Simulation summary

SrCd (Pm-3m, cubic) by r²SCAN => E_form -0.34 eV/atom
ThHS (P4/nmm, tetragonal) by PBEsol => E_form -1.40 eV/atom
FrCl3 (R-3m, rhombohedral) by r2SCAN+rVV10 => E_form -1.30 eV/atom
Mg3Cu2Sn3 (Cmmm, orthorhombic) by r²SCAN => E_form -0.07 eV/atom
LiAlS2 (P-4m2, tetragonal) by r²SCAN => E_form -1.45 eV/atom
ZrAuIn (F-43m, cubic) by r²SCAN => E_form -0.62 eV/atom
TiBeB (Imma, orthorhombic) by r2SCAN+rVV10 => E_form -0.65 eV/atom
ScMgH4 (R-3m, rhombohedral) by r²SCAN => E_form -0.46 eV/atom